Computed values

According to DFT-r2SCAN, Cu3Ti2 (P4/nmm) has a mass density of 7.02 g/cm3, a formation energy with respect to competing phases of 2 meV per atom, a cohesive energy of 4.35 eV per atom and a density of states at the Fermi level of 0.31 per eV per atom.
According to r2SCAN+U, MoKF4 (Cmcm) has a largest atomic magnetic moment of 1.70 μ_B, a saturation magnetisation μ_0M_s of 0.00 T and an energetic preference for ferromagnetism over the lowest-lying alternative ordering of -30 meV per magnetic atom.
At the DFT-r2SCAN level, NaSiBO4 (I-4) shows a formation energy of -2.66 eV per atom.
According to r2SCANh, AlMgLiF6 (P312) has a total magnetic moment per atom of 0.00 μB/atom.
According to DFT-HSE06, lithium hexahydroaluminate (Pnn2) has a computed energy band gap of 5.04 eV.
According to DFT-PBEsol, Mn4ZrAs2 (P4_2/mnm) has a volume of 13.2 Å3/atom.
According to DFT-r2SCAN, Ni4FeLa (Cmmm) has a formation energy of -0.20 eV per atom. Measurements on Ni4FeLa (CaCu5 type, P6/mmm) find a formation enthalpy of -129.7 kJ/mol (298 K, calorimetry).
According to DFT-r2SCAN, PtSrF6 (R-3m) has a modulus of rigidity of 24 GPa and a Young's modulus of 65 GPa.
According to DFT-r2SCAN, Zr2Ni9Ir (P-4m2) has a largest atomic magnetic moment of 0.80 μ_B, a saturation magnetisation μ_0M_s of 0.27 T, an abs((N_↑ − N_↓)/(N_↑ + N_↓)) at EF of 40 % and an energetic preference for ferromagnetism over the lowest-lying alternative ordering of 163 meV per magnetic atom.
According to r2SCAN+rVV10, boron nitride (P6_3/mmc) has a formation energy of -1.40 eV per atom. In experiments on it, the formation enthalpy is -60.7 kcal/mol (hexagonal, 298 K, combustion calorimetry).
According to DFT-PBEsol, Fe2YGe2 (I4/mmm) has a formation energy of -0.53 eV per atom.
According to DFT-PBE, KSrBi (P4/nmm) has a formation energy of -0.68 eV per atom.